We ran r2SCAN+U+rVV10 shifted to the HSE06 gap on NaIn2CrCl6 (P21/c) and found that its RI (long-wavelength limit) is 2.03, its electronic dielectric constant is 4.13, its n(589 nm) is 2.11, its double refraction at long wavelengths is 0.008, its double refraction for 589 nm light is 0.008 and its optical absorption edge at 1 μm⁻¹ (direct transitions only) is 2.82 eV. We ran r2SCAN+rVV10 shifted to the HSE06 gap on Pb$_5$SeS$_4$ (I4/mmm) and found that its RI (long-wavelength limit) is 3.80, its electronic dielectric constant is 14.4, its n(589 nm) is 4.68, its double refraction at long wavelengths is 0.021, its double refraction for 589 nm light is 0.013 and its optical absorption edge at 1 μm⁻¹ (direct transitions only) is 0.94 eV. When K$_2$NaNbSe$_4$ (I$\bar{4}$2m) is calculated with r2SCAN+rVV10 shifted to the HSE06 gap, the RI (long-wavelength limit) is 2.32, the electronic dielectric constant is 5.36, the n(589 nm) is 2.60, the double refraction at long wavelengths is 0.029, the double refraction for 589 nm light is 0.017 and the optical absorption edge at 1 μm⁻¹ (direct transitions only) is 2.31 eV. We ran r2SCAN+U shifted to the HSE06 gap on Ni$_2$Mn$_3$O$_8$ (C2/m) and found that its RI (long-wavelength limit) is 2.46, its electronic dielectric constant is 6.05, its n(589 nm) is 2.62, its double refraction at long wavelengths is 0.152, its double refraction for 589 nm light is 0.177 and its V-number is 11. When KCoMnCl$_6$ (P1) is calculated with r2SCAN+U+rVV10 shifted to the HSE06 gap, the RI (long-wavelength limit) is 1.86, the electronic dielectric constant is 3.45, the n(589 nm) is 2.15, the double refraction at long wavelengths is 0.251, the double refraction for 589 nm light is 0.803 and the optical absorption edge at 1 μm⁻¹ (direct transitions only) is 2.13 eV. We ran r2SCAN+U shifted to the HSE06 gap on NaFeP2O8 (P-1) and found that its RI (long-wavelength limit) is 1.70, its electronic dielectric constant is 2.91, its n(589 nm) is 1.74, its double refraction at long wavelengths is 0.124, its double refraction for 589 nm light is 0.136 and its V-number is 26. When K$_3$U$_4$O$_{12}$ (R$\bar{3}$m) is calculated with r2SCAN+U shifted to the HSE06 gap, the RI (long-wavelength limit) is 2.02, the electronic dielectric constant is 4.09, the n(589 nm) is 2.08, the double refraction at long wavelengths is 0.003, the double refraction for 589 nm light is 0.004 and the V-number is 24. When C$_4$H$_2$CdN$_2$O$_2$ (C2/c) is calculated with r2SCAN+rVV10 shifted to the HSE06 gap, the RI (long-wavelength limit) is 1.92, the electronic dielectric constant is 3.70, the n(589 nm) is 2.00, the double refraction at long wavelengths is 0.487, the double refraction for 589 nm light is 0.542 and the V-number is 15. We ran r2SCAN+rVV10 shifted to the HSE06 gap on K$_2$Nb$_3$Br$_9$ (C2/m) and found that its RI (long-wavelength limit) is 2.49, its electronic dielectric constant is 6.18, its n(589 nm) is 2.18, its double refraction at long wavelengths is 0.020, its double refraction for 589 nm light is 0.118 and its optical absorption edge at 1 μm⁻¹ (direct transitions only) is 1.48 eV. We ran r2SCAN+U shifted to the HSE06 gap on Ba$_2$Sr$_6$MnTi$_7$O$_{22}$ (Cmm2) and found that its RI (long-wavelength limit) is 2.30, its electronic dielectric constant is 5.29, its n(589 nm) is 2.60, its double refraction at long wavelengths is 0.200, its double refraction for 589 nm light is 0.598 and its optical absorption edge at 1 μm⁻¹ (direct transitions only) is 2.26 eV. We ran r2SCAN shifted to the HSE06 gap on KMnS$_2$ (C2/c) and found that its RI (long-wavelength limit) is 2.21, its electronic dielectric constant is 4.88, its n(589 nm) is 1.99, its double refraction at long wavelengths is 0.539, its double refraction for 589 nm light is 0.723 and its optical absorption edge at 1 μm⁻¹ (direct transitions only) is 1.56 eV. We ran r2SCAN shifted to the HSE06 gap on YTiNbO$_6$ (P$\bar{3}$1c) and found that its RI (long-wavelength limit) is 2.14, its electronic dielectric constant is 4.57, its n(589 nm) is 2.20, its double refraction at long wavelengths is 0.135, its double refraction for 589 nm light is 0.150 and its V-number is 27. When Ag$_2$GeF$_7$ (C2/c) is calculated with r2SCAN shifted to the HSE06 gap, the RI (long-wavelength limit) is 1.85, the electronic dielectric constant is 3.42, the n(589 nm) is 1.61, the double refraction at long wavelengths is 0.857, the double refraction for 589 nm light is 0.448 and the optical absorption edge at 1 μm⁻¹ (direct transitions only) is 1.45 eV. When V$_3$SBr$_7$ (Cm) is calculated with r2SCAN+U+rVV10 shifted to the HSE06 gap, the RI (long-wavelength limit) is 2.26, the electronic dielectric constant is 5.11, the n(589 nm) is 2.57, the double refraction at long wavelengths is 0.267, the double refraction for 589 nm light is 0.568 and the optical absorption edge at 1 μm⁻¹ (direct transitions only) is 2.18 eV. We ran r2SCAN shifted to the HSE06 gap on MnUSe$_3$ (Cmcm) and found that its RI (long-wavelength limit) is 3.31, its electronic dielectric constant is 11.0, its n(589 nm) is 3.33, its double refraction at long wavelengths is 0.282, its double refraction for 589 nm light is 0.688 and its optical absorption edge at 1 μm⁻¹ (direct transitions only) is 1.47 eV. When BaMo$_2$O$_5$(SeO$_3$)$_2$ (Cmc2$_1$) is calculated with r2SCAN shifted to the HSE06 gap, the RI (long-wavelength limit) is 1.99, the electronic dielectric constant is 3.97, the n(589 nm) is 2.05, the double refraction at long wavelengths is 0.037, the double refraction for 589 nm light is 0.042 and the V-number is 23.